First-principles data

LDA predicts that rhombohedral TlFeO3 (space group R-3) (remark: not the ground state) has a density of electronic states g(E) within roughly 0.4 eV on either side of the Fermi level of 0.469 states/eV per atom, a spin polarization around the Fermi energy of -16.00 % and a maximum site-projected spin moment of 1.882 μ_B.
HISS gives the Hf-Ti-Rh-In compound HfTi<sub>5</sub>Rh<sub>8</sub>In<sub>2</sub> (space group P2/m, No. 10) a density of electronic states g(E) within roughly 0.4 eV on either side of the Fermi level of 0.408 states/eV per atom.
HISS predicts that iridium on the cobalt site (IrCo) in La-Co-Sn compound La<sub>3</sub>CoSn (space group Pm-3m, No. 221) (1 out of 8) has a density of electronic states g(E) within roughly 0.4 eV on either side of the Fermi level of 0.451 states/eV per atom.
r2SCAN+D3(BJ)-ATM+SOC predicts that SrLaRh<sub>2</sub>N<sub>2</sub> (strontium lanthanum rhodium nitride) (space group P-4m2, No. 115) has a density of electronic states g(E) within roughly 0.4 eV on either side of the Fermi level of 0.368 states/eV per atom.
HSE06 gives Sc<sub>5</sub>HfN<sub>6</sub> (scandium hafnium nitride) (space group C2/m, No. 12) a density of electronic states g(E) within roughly 0.4 eV on either side of the Fermi level of 0.106 states/eV per atom.
GGA-PBEsol gives the Ba-Sr-In-Al compound Ba<sub>4</sub>SrInAl<sub>5</sub> (space group P-6m2, No. 187) a density of electronic states g(E) within roughly 0.4 eV on either side of the Fermi level of 0.664 states/eV per atom.
r²SCAN predicts that gold on the palladium site (AuPd) in LuPd<sub>2</sub>Si<sub>2</sub> (lutetium palladium silicide) (space group I4/mmm, No. 139) (1 out of 10) has a density of electronic states g(E) within roughly 0.4 eV on either side of the Fermi level of 0.425 states/eV per atom.
GGA-PBEsol predicts that Ag2AuCu5 (space group Cmmm) has a density of electronic states g(E) within roughly 0.4 eV on either side of the Fermi level of 0.280 states/eV per atom and a mixing energy relative to Au<sub>3</sub>Cu<sub>5</sub> and Ag<sub>3</sub>Cu<sub>5</sub> in the Cmmm structure of -0.407 meV atom⁻¹.
r2SCAN+SOC gives indium on the scandium site (InSc) (site 1 of 3) in Sc<sub>5</sub>Ti<sub>3</sub>N<sub>8</sub> (scandium titanium nitride) (space group R-3m, No. 166) (with 10% indium) a density of electronic states g(E) within roughly 0.4 eV on either side of the Fermi level of 0.261 states/eV per atom.
r2SCAN+SOC gives niobium on the tantalum site (NbTa) in Ta-W compound TaW (space group P4/nmm, No. 129) (1 out of 16) a density of electronic states g(E) within roughly 0.4 eV on either side of the Fermi level of 0.720 states/eV per atom.
GGA-PBEsol gives arsenic on the nitrogen site (AsN) in N1 O1 Y2 (space group R-3m, No. 166) (1 out of 7) a density of electronic states g(E) within roughly 0.4 eV on either side of the Fermi level of 0.257 states/eV per atom.
LDA gives Sc<sub>3</sub>In<sub>2</sub>Se<sub>6</sub> (scandium indium selenide) (space group C2/m, No. 12) a density of electronic states g(E) within roughly 0.4 eV on either side of the Fermi level of 0.259 states/eV per atom.
GGA-PBEsol gives C1 Mo1 N1 Ta1 (space group P3m1, No. 156) a density of electronic states g(E) within roughly 0.4 eV on either side of the Fermi level of 0.315 states/eV per atom.
HSE06+D3(BJ) gives TiTe2 (space group R-3m) a density of electronic states g(E) within roughly 0.4 eV on either side of the Fermi level of 0.301 states/eV per atom.
HISS gives the Au-Ag compound AuAg (space group P-3m1, No. 164) (remark: doubtful) a density of electronic states g(E) within roughly 0.4 eV on either side of the Fermi level of 0.282 states/eV per atom.
GGA-PBEsol predicts that ordered PtIn<sub>1.5</sub>Ga<sub>0.5</sub> (space group Pn-3m, No. 224) (remark: doubtful) has a density of electronic states g(E) within roughly 0.4 eV on either side of the Fermi level of 0.347 states/eV per atom.
GGA-PBEsol gives zinc on the nickel site (ZnNi) (site 4 of 4) in Rh-Co-Ni-Al compound RhCoNi<sub>4</sub>Al<sub>6</sub> (space group Pmm2, No. 25) (1 out of 8) a density of electronic states g(E) within roughly 0.4 eV on either side of the Fermi level of 0.449 states/eV per atom, a spin polarization around the Fermi energy of -1.49 %, a total spin magnetic moment of the cell of 0.946 μ_B and a maximum site-projected spin moment of 0.416 μ_B.
GGA-PBEsol predicts that the Mn-Cr-Co compound Mn<sub>2</sub>Cr<sub>6</sub>Co (space group Immm, No. 71) has a density of electronic states g(E) within roughly 0.4 eV on either side of the Fermi level of 1.256 states/eV per atom, a spin polarization around the Fermi energy of 4.54 % and a maximum site-projected spin moment of 1.400 μ_B.
TM gives the Ag-Cu compound Ag<sub>5</sub>Cu<sub>4</sub> (space group P-3m1, No. 164) a density of electronic states g(E) within roughly 0.4 eV on either side of the Fermi level of 0.293 states/eV per atom.
HSEsol predicts that manganese on the titanium site (MnTi) (next to 4 Ir, 4 Rh and 4 Ti) in Ti-Ir-Rh compound Ti<sub>3</sub>IrRh<sub>2</sub> (space group P4/mmm, No. 123) (1 out of 12) has a density of electronic states g(E) within roughly 0.4 eV on either side of the Fermi level of 0.478 states/eV per atom, a spin polarization around the Fermi energy of -8.03 %, a total spin magnetic moment of the cell of 2.572 μ_B and a maximum site-projected spin moment of 4.287 μ_B.
PBEsol+D3(BJ) gives zinc on the gallium site (ZnGa) (10-fold site) in Ca-Ag-Ga compound CaAg<sub>6</sub>Ga<sub>4</sub> (space group P-6m2, No. 187) (with 25% zinc) a density of electronic states g(E) within roughly 0.4 eV on either side of the Fermi level of 0.356 states/eV per atom.
HSE06 predicts that lead on the tin site (PbSn) in Zr<sub>5</sub>Sn<sub>3</sub>P (zirconium tin phosphide) (space group P6<sub>3</sub>/mcm, No. 193) (1 out of 12) has a density of electronic states g(E) within roughly 0.4 eV on either side of the Fermi level of 0.407 states/eV per atom.
r²SCAN predicts that In_Au in Nb3AuN (space group R-3m) (1 in 7) has a density of electronic states g(E) within roughly 0.4 eV on either side of the Fermi level of 0.727 states/eV per atom.
r2SCAN+rVV10 predicts that LaAg<sub>8</sub>Te<sub>6</sub> (lanthanum silver telluride) (space group R-3, No. 148) has a density of electronic states g(E) within roughly 0.4 eV on either side of the Fermi level of 0.371 states/eV per atom.